- Ru growth on Ru(0001) by thermal ALD with (2,3-dimethyl-1,3-butadiene)Ru(CO)3, NH3 and H2 pulsed in that order, doses: 10 Pa for 2 s then 100 Pa for 10 s then 100 Pa for 10 s, with 5 s purges, dmbd: 2,3-dimethylbutadiene: a mean-field microkinetic model on RPBE//rev-vdW-DF2 (worse than guessing on published processes) (remark: this model missed its lab check; the model has no sink for the precursor's carbon, so any that stays limits growth; self-limited growth, with solid C favoured) net Ru growth per cycle (300 °C) 0.38 atoms/nm², net Ru growth per cycle (400 °C) 0.23 atoms/nm²
- thermal ALD of RuSi on Ru/Si-terminated CsCl-type RuSi(110) from Ru(tmm)(CO)3, then SiHCl3, then H2, doses: 10 Pa for 2 s then 100 Pa for 10 s then 100 Pa for 10 s, with 5 s purges, tmm: trimethylenemethane: a mean-field microkinetic model on RPBE//rev-vdW-DF2 (worse than guessing on published processes) (remark: this model missed its lab check; the model has no sink for the precursor's carbon, so any that stays limits growth; some by-products' volatility is assumed; no growth of RuSi; that may be false, as this functional puts deposition too far uphill) net Ru growth per cycle (100 °C) 0.00 atoms/nm², net Si growth per cycle (100 °C) 0.00 atoms/nm², net Ru growth per cycle (200 °C) 0.00 atoms/nm², net Si growth per cycle (200 °C) 0.00 atoms/nm², net Ru growth per cycle (300 °C) 0.00 atoms/nm², net Si growth per cycle (300 °C) 0.00 atoms/nm²